DFT results

compound; system; functional; remark; result
silicon vacancy near the interface between SiO2 and Si0.75Ge0.25(001) strained to the Si lattice; 3.3 Å into the Si0.75Ge0.25 from interface 2, at a site bonded to 1 Ge + 3 Si, Fermi level at the VBM of Si0.75Ge0.25, against Si; r2SCAN meta-GGA; "one site in one model; a nearby site is lower; a lower state of another sort isn't counted; not checked against measurements"; formation energy (charge 0) 3.05 eV
Ru(10-15)-adsorbed SiH2N(C(CH3)(NCH3))(CH3); -; RPBE//rev-vdW-DF2; "the same calculation in rev-vdW-DF2 missed its lab check; some starts fell apart, so it may be short-lived"; formation energy (against CH4(g), NH3(g), SiH4(g) and H2(g)) 2.97 eV
adsorbed CH3C(CH)(CH3)N on silicon-terminated MoSi2(10-11) (hexagonal polymorph); -; rev-vdW-DF2; this method missed its lab check; formation energy (against CH4(g), NH3(g) and H2(g)) 2.50 eV
Mo(CO)_ads on molybdenum (110); -; RPBE//rev-vdW-DF2; the same calculation in rev-vdW-DF2 missed its lab check; formation energy (against Mo(s), CH4(g), H2O(g) and H2(g)) 2.15 eV